{"formula": "β-gallium oxide", "case": "Ga vacancy (V_Ga), on the Ga site with 4 O neighbours at a mean 1.84 Å, net spin 2 μB at charge -1 and 1 μB at charge -2, in a metastable form at charge -1", "xc": "DD-r²SCAN + one-dimensional multiphonon theory with HSE06 coupling", "remark": "one charge is never the lowest (negative U); from an extrapolated curve; such values missed their lab check badly, and real capture can be far faster", "direct multiphonon capture cross-section at 300 K (electron capture at charge -1) [cm²]": 1.6e-22}
{"formula": "5-layer stack of MoS2 in AbA CaC AbA BcB CbC stacking", "case": "sites lettered from the bottom, anions in capitals", "xc": "rev-vdW-DF2", "remark": "not checked against measurements", "valence band maximum relative to the vacuum above [eV]": -5.577, "conduction band minimum relative to the vacuum above [eV]": -4.647}
{"formula": "monoclinic zirconia", "case": "Cl incorporated on the O sublattice (Cl_O), charge +2, spin 1/2, on the O site with 3 Zr at a mean 2.09 Å, about C1 symmetry, nucleus: Zr with 6 O at 2.03 to 2.20 Å and 1 Cl at 2.48 Å, 4.2 Å from the atom with the most spin", "xc": "DD-PBE0 on HSE06 geometries", "remark": "this charge is never the stable one; the isotropic part is numerically unsure by about 3 MHz; the isotropic part lacks core polarization", "isotropic ⁹¹Zr hyperfine coupling a [MHz]": 2.19}
{"formula": "AlHMe2 adsorbed on Si(100)-(2×1), with one H on each dimer atom", "case": "coverage 0.85 per nm², reacted: 1 of its H on 1 Si, its Al on 1 Si, inserted into a surface bond, and in the surface 1 Si-Si bond opened", "xc": "rev-vdW-DF2//r²SCAN+rVV10", "remark": "not checked against measurements; counts from the monomer, though the vapour can be largely dimers; other products may be lower", "reactive adsorption energy from the gas (negative if exothermic) [eV]": -0.77}
{"formula": "gaseous RuCl2(CO)3", "xc": "ωB97M-V//PBE0-D3(BJ)", "ground-state spin multiplicity": 1}
{"formula": "N at a subsurface interstitial site of Rh(111)", "case": "the most weakly bound atom of an adsorbed layer of 5.3 N atoms/nm² (3 per cell), with the others left on the surface, most stable site 2.15 to 4.3 Å deep", "xc": "rev-vdW-DF2", "largest displacement of a host atom (in the cell, from all its N atoms together) [Å]": 0.23, "strain energy of the host lattice (in the cell, from all its N atoms together) [eV]": 0.96}
{"formula": "Lu-doped layered hexagonal GaN (50% of cation sites, layers held flat)", "case": "stress-free, one quasi-random Ga24Lu24N48 cell", "xc": "DFT-PBEsol", "remark": "not checked against measurements", "lattice constant a [Å]": 3.614, "lattice constant c [Å]": 4.673}
{"formula": "InGaZnO4 (IGZO)", "sg": "P2/m, monoclinic", "case": "oxygen divacancy (V_O–V_O), Ga and Zn ordered in rows, charge +2, on the O site with 1 Zn at 1.98 Å and 3 In at 2.15 to 2.17 Å", "xc": "DFT-r2SCAN", "remark": "such values missed their lab check", "initial-state O 1s binding-energy shift from the perfect crystal (mean over 2 atoms 4.3 Å from the defect's centre) [eV]": 0.69, "initial-state O 1s binding-energy shift from the perfect crystal (mean over 2 atoms 5.4 Å from the defect's centre) [eV]": 0.99}
{"formula": "bare rutile SnO2(110)", "case": "ordered monolayer of the phosphonic acid C18H39O3P (R-PO(OH)2 → RPO3H* + H*, R = octadecyl, H* on a surface anion), 2.33 molecules per nm², 1 per cell", "xc": "rev-vdW-DF2", "remark": "not checked against measurements; sensitive to the slab's thickness; protons moved, so the layer isn't quite the equation's product", "reaction energy per molecule (from the uncoated surface and the gas, negative if favourable) [eV]": -5.06, "reaction energy per area (from the uncoated surface and the gas, negative if favourable) [eV/nm²]": -11.8}
{"formula": "vitreous Si2N2O", "case": "reaction Si-N + HF → Si-F + H-N of one molecule with one Si-N bond, at one 1.75 Å bond picked as typical, with the attacked Si bonded to 4 N, and the leaving N to 3 Si at angles of 109° and 121° to the bond, in the product", "xc": "r²SCAN+rVV10", "remark": "a learned potential made the glass; the attacked bond doesn't fully break", "distance from the attacked Si to the leaving N [Å]": 1.95, "distance from the attacked Si to the molecule's F [Å]": 1.63, "distance from the molecule's F to the transferred H [Å]": 3.25, "distance from the leaving N to the transferred H [Å]": 1.03}
{"formula": "rearranged form of bare C54-TiSi2(001), after adsorbing 15.3 H per nm²", "case": "removal of one surface atom as SiH4(g), 1.57 nm² cell", "xc": "RPBE//r²SCAN+rVV10", "remark": "not checked against measurements; a rebuilt layer, which a real surface needn't reach; an upper bound", "removal energy (at the easiest site found, with any ligands taken from the surface) [eV]": 0.44}
{"formula": "monoclinic HfO2", "sg": "P21/c", "case": "B on Hf's site, charge -1, C1 symmetry", "xc": "RPBE at r²SCAN's lattice", "mean distance from B to 3 O neighbours (for the defect's B) [Å]": 1.387}
{"formula": "rock-salt magnesium oxide", "case": "Co incorporated on the Mg sublattice (Co_Mg), charge +1", "xc": "DFT-r2SCAN", "displacement of Co from the lattice site [Å]": 0.00}
{"formula": "Ge on B's site beside a vacancy of N in free-standing monolayer h-BN", "xc": "dielectric-dependent range-separated hybrid r²SCAN", "remark": "a charge is only barely stable; such values missed their lab check", "transition level above valence band (+2/+1) [eV]": 0.06, "transition level relative to the vacuum level (+2/+1) [eV]": -7.79}
{"formula": "V_O in a-Ga-Zn-O (Ga:Zn = 1:5)", "case": "mean over samples", "xc": "r²SCAN + transition-state theory", "remark": "a learned potential made the glass; not checked against measurements", "log10 of the defect's diffusivity in cm²/s (charge +2, at 100 °C)": -20.9, "log10 of the defect's diffusivity in cm²/s (charge +2, at 200 °C)": -16.8, "log10 of the defect's diffusivity in cm²/s (charge +2, at 300 °C)": -14.1, "log10 of the defect's diffusivity in cm²/s (charge +2, at 400 °C)": -12.2}
{"formula": "anatase TiO2 with 1 La for Ti and 1 interstitial H in 8 formula units", "case": "lowest arrangement found, stress-free, space group P1, the ideal anatase cell's axes a ≤ b, single domain at 0 K and fixed strain", "xc": "r²SCAN+rVV10 with PBEsol's Born charges and ε∞", "remark": "this method missed its lab check; the cell is polar, so this may be a frozen ferroelectric's response", "lowest principal static permittivity": 25.9, "middle principal static permittivity": 34.5, "highest principal static permittivity": 52.8}